CdAl2SnO6 (P-3m1) | MACE-MPA-0+D3(BJ) (machine-learned potential) | minimum optical phonon frequency ω_min at the Γ point (imaginary modes negative) 64.05 cm-1
rhombohedral Ni3Se2, -0.5% biaxial strain in the (0001) plane | CHGNet 0.3.0 (machine-learned potential) | minimum optical phonon frequency ω_min at the Γ point (imaginary modes negative) 101.7 cm-1